indium gallium oxide (amorphous, 1 In per 1 Ga), O atom (bonded to 2 In and 1 Ga; to 3 In and 1 Ga without the defect; 3.62 Å from the defect) at interstitial H (charge +1; as a hydroxyl; nearest metals Ga at 2.4 Å, In at 2.7 Å, In at 2.8 Å, Ga at 3.1 Å and Ga at 3.3 Å) by LAK on r2SCAN geometries (remark: such values missed their lab check; a learned potential made the glass) → ¹⁷O quadrupolar coupling constant C_Q 4.57 MHz